compound & theory & remark & activation energy E$_a$ (reference: reactants adsorbed separately) [eV] \\
\hline
reaction AlH$_3$* + NiCl$_2$* → AlH$_3$Cl* + NiCl* on the Al/Ni-terminated NiAl(110) surface & RPBE//rev-vdW-DF2 & the saddle has no imaginary mode on a rigid slab; close to its periodic image, so may depend on the cell's size; the saddle is only one stage's, and another may be higher; DFT didn't follow the whole path & 0.30 \\